GLLB-SC predicts that N in C2/m (under 2 GPa) (remark: doubtful: the differences between the cells may be largely numerical noise or rounding) has a mean electron mass of 2.15 m_e.